Calculated properties

thermal ALD of Co on Co(0001) from CoCp(CO)2, then chd, doses: 10 Pa for 2 s then 100 Pa for 10 s, with 5 s purges, chd: 1,3-cyclohexadiene / a mean-field microkinetic model on r2SCAN+rVV10//rev-vdW-DF2 (worse than guessing on published processes) (remark: this model missed its lab check; the model has no sink for the precursor's carbon, so any that stays limits growth; saturation is unsure, as dense layers rebuild the surface; self-limited growth, with solid C favoured) / net areal density of Co atoms added per cycle at 100 °C: 5.9 atoms/nm² / net areal density of Co atoms added per cycle at 200 °C: 4.3 atoms/nm² / net areal density of Co atoms added per cycle at 300 °C: 4.4 atoms/nm² / net areal density of Co atoms added per cycle at 400 °C: 2.1 atoms/nm²